First-principles data

When initially bare NiAl(110), after adsorbing 8.7 O per nm² (0.92 nm² cell) is calculated with rev-vdW-DF2//r²SCAN+rVV10 (remark: a rebuilt layer, which a real surface needn't reach; r2SCAN+rVV10 missed its lab check on level shifts), the work function change relative to the unmodified surface is 0.71 eV.

We ran r²SCAN+rVV10 on S-covered Ni(111) at a coverage of 14.4 S atoms/nm², starting from the clean surface (0.62 nm² cell) (remark: a rebuilt layer, which a real surface needn't reach; its electronic state is in doubt; this method missed its lab check on level shifts) and found that its work function change relative to the unmodified surface is 0.26 eV.